tetragonal AgCuGa2Se4 (No. 82) by r2SCAN meta-GGA -> thermal expansion contribution to the band gap temperature coefficient at 300 K -0.07 meV/K, lattice expansion contribution to the zero-point renormalization of the band gap -17 meV, band gap shift at 300 K due to zero-point and thermal lattice expansion -28 meV
triclinic C5H6AgClN2O4 (No. 2) by r2SCAN+rVV10 (remark: without LO-TO splitting) -> ω_max(Γ) 3509 cm^-1
tetragonal Ba2Ca2BiAsO (No. 107), free holes by HSE06 with spin–orbit coupling -> S (300 K, doping 1e+18 cm⁻³) 370 μV K⁻¹, S (300 K, doping 1e+19 cm⁻³) 188 μV K⁻¹, S (300 K, doping 1e+20 cm⁻³) 53 μV K⁻¹
monoclinic Sb3O4Cl (No. 13), free holes by r2SCAN with spin–orbit coupling -> S (900 K, doping 1e+18 cm⁻³) 791 μV K⁻¹, S (900 K, doping 1e+19 cm⁻³) 592 μV K⁻¹, S (900 K, doping 1e+20 cm⁻³) 394 μV K⁻¹, S (900 K, doping 1e+21 cm⁻³) 194 μV K⁻¹
orthorhombic BaSiN2 (No. 64), free holes by r2SCAN with spin–orbit coupling -> peak thermoelectric power factor per relaxation time at 300 K for a thermopower magnitude of 100 μV/K or more 12 ×10¹⁰ W/(m K² s)
tetragonal ZrSnO4 (No. 119) by r2SCAN meta-GGA -> theoretical energy gap 3.92 eV
monoclinic MgInF5 (No. 15), free holes by r2SCAN with spin–orbit coupling (remark: The holes are so heavy that they may hop rather than move in bands, which the calculation assumes) -> max. power factor/τ (T = 300 K) 13 ×10¹⁰ W/(m K² s), max. power factor/τ (T = 600 K) 15 ×10¹⁰ W/(m K² s), max. power factor/τ (T = 900 K) 15 ×10¹⁰ W/(m K² s)
Cs2AgBiCl6 double perovskite (Fm-3m) by r2SCAN and r2SCAN+rVV10 -> high-frequency relative permittivity 3.88, ε_0 − ε_∞ 6.21, optical index n 1.97, birefringence magnitude 0.000, normal-incidence reflectivity from ε_∞ 0.107, electronic polarizability volume 36.0 Å³ per formula unit
Janus SnSeS (P3m1) by r2SCAN meta-GGA -> NLO coefficient d_powder 13.2 pm/V, maximum SHG coefficient d for parallel pump and harmonic polarizations 17.6 pm/V, Miller's delta 0.040 pm/V
Zn2P2O7 (P-1) by r2SCAN meta-GGA (remark: has imaginary modes) -> softest phonon mode frequency (negative if unstable) -33 cm^-1, high-frequency edge of the phonon DOS 1240 cm^-1, zone-center wavenumber ν_LO of the highest longitudinal mode 1240 cm^-1
LiErO2 (P21/c), electrons by r2SCAN with spin–orbit coupling -> S (600 K, doping 1e+18 cm⁻³) -485 μV K⁻¹, S (600 K, doping 1e+19 cm⁻³) -290 μV K⁻¹, S (600 K, doping 1e+20 cm⁻³) -118 μV K⁻¹
orthorhombic Rb3Cu2Cl7 (No. 68), 300 K by r2SCAN+rVV10 -> median mean free path of heat carriers 10 nm, median speed of heat-carrying phonons 1.8 km s⁻¹, median τ of heat-carrying phonons 4.7 ps
orthorhombic BaLa2TiN4 (No. 63), free holes by r2SCAN with spin–orbit coupling (remark: The undoped crystal's own electrons and holes change the coefficient by 10 μV/K or more up to 10¹⁸ per cm³ at 900 K, and the second set's often at heavier doping and lower temperature too. Those values hang on the gap, and on giving electrons and holes the same relaxation time. r2SCAN usually makes a gap too narrow. HSE06 gives these bands a gap of 1.95 eV) -> S (900 K, doping 1e+18 cm⁻³) 694 μV K⁻¹, S (900 K, doping 1e+19 cm⁻³) 605 μV K⁻¹, S (900 K, doping 1e+20 cm⁻³) 408 μV K⁻¹, S (900 K, doping 1e+21 cm⁻³) 211 μV K⁻¹
trigonal ordered Mg0.8Cd0.2Se (No. 156) by r2SCAN and r2SCAN+rVV10 -> ordinary index of refraction n_o (E ⊥ c) 2.141, index of refraction for c-polarized light 2.149
double perovskite LiLa2SbO6, n-type conduction by r2SCAN with spin–orbit coupling -> max. power factor/τ (T = 300 K) 4.0 ×10¹⁰ W/(m K² s), max. power factor/τ (T = 600 K) 8.6 ×10¹⁰ W/(m K² s), max. power factor/τ (T = 900 K) 11 ×10¹⁰ W/(m K² s)
SrRh2(P2O7)2 (P-1), at 300 K by r2SCAN meta-GGA -> lattice thermal conductivity (κ_l) along [100] 3.2 W/m-K, b-axis lattice thermal conductivity 3.9 W/m-K, c-axis lattice thermal conductivity 3.0 W/m-K
triclinic La3Y13O24 (No. 1) by r2SCAN meta-GGA (remark: signs depend on the cell's orientation) -> piezoelectric charge constant (d21) -0.1 pC/N, piezoelectric charge constant (d22) 0.5 pC/N, piezoelectric charge constant (d23) 0.0 pC/N, piezoelectric charge constant (d24) -0.5 pC/N, piezoelectric charge constant (d25) -0.3 pC/N, piezoelectric charge constant (d26) 0.0 pC/N
tetragonal molybdenum monoboride by r2SCAN meta-GGA -> rms Fermi velocity 0.63 ×10⁶ m/s, ω_log 32 meV, α²F(ω)/ω-weighted RMS phonon energy 41 meV, product λ⟨ω²⟩ of electron-phonon coupling strength and mean-square phonon energy 670 meV², phonon energy ħω where cumulative λ(ω) reaches λ/2 28 meV, phonon cutoff energy 88 meV
trigonal SrGaGeH (No. 156) by r2SCAN meta-GGA (remark: signs depend on the cell's orientation) -> electrooptic constant r33 -2.01 pm/V, electrooptic constant r13 -0.93 pm/V, electrooptic constant r51 -0.50 pm/V, electrooptic constant r22 0.21 pm/V
trigonal Sr3Cr2NbO9 (No. 164) by r2SCAN+U (remark: has imaginary modes) -> softest phonon mode frequency (negative if unstable) -440 cm^-1
monoclinic KYW (No. 15), 300 K by r2SCAN meta-GGA -> phonon frequency at which cumulative κ_lat reaches 50% of the total 55 cm^-1, phonon frequency at which cumulative κ_lat reaches 90% of the total 306 cm^-1
rock-salt thulium mononitride, 600 K by r2SCAN meta-GGA -> median mean free path of heat carriers 15 nm, median speed of heat-carrying phonons 3.0 km s⁻¹, median τ of heat-carrying phonons 5.8 ps
La2NiPt3Si4 (P-4m2) by r2SCAN meta-GGA -> superconducting critical temperature T_c at μ* = 0.10 6.7 K, superconducting critical temperature T_c at μ* = 0.16 4.2 K
orthorhombic CuMnVS4 (No. 74), 300 K by r2SCAN meta-GGA -> phonon frequency below which 50% of the heat is carried for a grain size of 100 nm 65 cm^-1, phonon frequency below which 90% of the heat is carried for a grain size of 100 nm 166 cm^-1